crystal & symmetry & case & theory & remark & result \\
\hline
indium monophosphide (InP) & F-43m, No. 216 & in shear on (111) along [-1-12], other stresses relaxed & DFT (PBEsol) & the same calculation in r2SCAN missed its lab check; in r2SCAN an instability sets in before the peak & τ_ideal (true shear stress, first peak) 7.88 GPa \\
a-SiO2 (4.1 OH/nm²) & - & reaction Mo(cht)(CO)3 → Mo(cht)(CO)2* + CO (Mo(cht)(CO)3 = tricarbonyl(cycloheptatriene)molybdenum) at a full inhibitor layer of butylphosphonic acid (bound by BuPO3H2 + OH* → PC4H10O3* + H2O; 3.4 per nm²), less one molecule per cell,, 1.45 nm² cell, gas at 10 Pa & transition-state theory on r2SCAN+rVV10 & not checked against measurements; a spectator ligand has slipped on or left its metal; from a constrained structure, not a true saddle; one patch of a glass that a learned potential made; the slab has a lower form; with estimated vibrations & log10 of the pre-exponential factor for the reaction from the adsorbed state in s⁻¹ at 250 °C 12.8; log10 of the rate constant from the adsorbed state in s⁻¹ at 250 °C -7.8 \\